| formula | symmetry | method | hyperbolic window width [eV] | absorptive part ε_2 of the interband dielectric function averaged from 800 to 2500 nm |
|---|---|---|---|---|
| Ca2Cu3GaAl4 | P-4m2, no. 115 | DFT (r2SCAN) | 0.00 | 30 |
| Ti2Cu | I4/mmm, no. 139 | DFT (r2SCAN) | 0.00 | 41 |
| Y3Sn7 | Cmmm, no. 65 | DFT (r2SCAN) | 0.00 | 57 |
| γ-Ga | - | DFT (r2SCAN) | 0.00 | 124 |
| Ca2CuAu4Ge3 | P-4m2, no. 115 | DFT (r2SCAN) | 0.00 | 28 |
| VRh2Pt | P4/mmm | DFT (r2SCAN) | 0.00 | 66 |
| HfFe3Ge2 | P63/mmc | DFT (r2SCAN) | 0.00 | 39 |
| Cu3Zn2 | Fdd2, no. 43 | DFT (r2SCAN) | 0.00 | 30 |
| SrPd5 | P6/mmm, no. 191 | DFT (r2SCAN) | 0.00 | 36 |
| Y5SbSe5 | C2/m | r2SCAN+rVV10 | 0.00 | 4.7 |
| MgNi5As2 | Immm, no. 71 | DFT (r2SCAN) | 0.00 | 42 |
| SrLa3Ir8 | R3m, no. 160 | DFT (r2SCAN) | 0.00 | 62 |